Q: What does PET-OMAD-S (machine-learned potential) give for TaNb₂C₃ (P-6m2, #187)?
A: The ΔEf is -0.26 eV atom⁻¹.

Q: What does PBE give for Cs₂LaTa₂O₈ (P4/mmm, #123)?
A: The ΔEf is -2.56 eV atom⁻¹.